Within transition-state theory on rev-vdW-DF2//r2SCAN+rVV10 (no better than guessing on published processes), the initial uptake of tricarbonyl(trimethylenemethane)ruthenium with no inhibitor on clean Ru(0001) vs. amorphous Al2O3 with 7.2 OH/nm² (precursor at 10 Pa) (remark: this method missed its lab check on sticking probabilities; first steps on ideal surfaces, not a film's selectivity; one patch of a glass that a learned potential made; the limits are for a further step that takes 1 s or no time; the slab has a lower form; this approach missed its lab check on selectivity; uptake on Ru(0001) may be too high) is found to have a lower limit of the common logarithm of the Ru(0001)-to-Al2O3 uptake-rate ratio at 150 °C of 9.8, a lower limit of the common logarithm of the Ru(0001)-to-Al2O3 uptake-rate ratio at 250 °C of 9.0, a lower limit of the common logarithm of the Ru(0001)-to-Al2O3 uptake-rate ratio at 350 °C of 8.5, an upper bound of log_10(r_Ru(0001)/r_Al2O3), r = uptake rate, at 150 °C of 13.6, an upper bound of log_10(r_Ru(0001)/r_Al2O3), r = uptake rate, at 250 °C of 12.2 and an upper bound of log_10(r_Ru(0001)/r_Al2O3), r = uptake rate, at 350 °C of 12.0.